{"compound": "Ru7Rh2Pt", "space_group": "P-6m2, hexagonal", "system": "point defect Ag(Ru) (site 3 of 4), 4.76% Ag-doped", "method": "r²SCAN", "average DOS within approximately ±0.4 eV of the Fermi level [states/eV per atom]": 0.994}
{"compound": "ZnPbF6", "space_group": "R-3, rhombohedral", "method": "DD-PBE0", "remark": "doubtful", "calculated width of the largest electronic gap close to EF [eV]": 6.140}
{"compound": "Rb3K2AgSb2", "space_group": "R-3m, rhombohedral", "method": "MACE-MPA-0 (machine-learned potential)", "shear modulus (VRH average) [GPa]": 6.15, "VRH-averaged elastic modulus E [GPa]": 16.31, "C11 [GPa]": 27.50, "C12 [GPa]": 11.74, "C13 [GPa]": 5.42, "C33 [GPa]": 40.10}
{"compound": "In3Al3NP5", "space_group": "P3m1, trigonal", "method": "GFN1-xTB (tight binding)", "shear modulus (VRH average) [GPa]": 28.15, "VRH-averaged elastic modulus E [GPa]": 74.41, "C11 [GPa]": 114.9, "C12 [GPa]": 52.38, "C13 [GPa]": 42.87, "C33 [GPa]": 120.4}